DFT results

When BaSe3 (C2/m) is calculated with r2SCAN+rVV10, the nearest-neighbour spacing d(Se–Se) is 2.63 angstrom and the NN Ba–Se separation is 3.37 angstrom.